Formula, Space group, Case, Method, Remark, Magnetic moment per atom [μB/atom], experiment
WPt2Ni, I4/mmm, on the lattice of WRu2Ni, HSE06, -, 0.05, -
L12 PtNi3, Pm-3m, -, r²SCAN+rVV10, -, 0.71, "saturation moment per atom 0.415 μB (Cu3Au type, 0 K, ordered state)"
MoVSe4, P-6m2, -, rVV10, -, 0.16, -
Pt3Rh, P-6m2, on the lattice of Pt3Au, PBEsol+SOC, -, 0.11, -
CdI2-type VI2, -, -, DD-RSH-CAM, -, 1.00, -
FeB, Pnma, on the lattice of VB, PBEsol+SOC, -, 0.85, "unstrained FeB (FeB type, Pnma): saturation moment per atom 0.56 μB (bulk magnetic measurements)"
MnIrCoGe, F-43m, at 12 GPa, WC, -, 1.25, -
LiRuF6, P312, -, DD-RSH-CAM, -, 0.38, -
BaNi2Pb2O7, I4/mmm, -, MS0, not the ground state, 0.11, -
Rh3Cu2In, P4/mmm, -, HSE06, -, 0.35, -
HgMn4S2Te3, R3m, on the lattice of HgZn4S2Te3, MS0, -, 1.99, -
Co2AuCu, P4/mmm, -, LDA, -, 0.88, -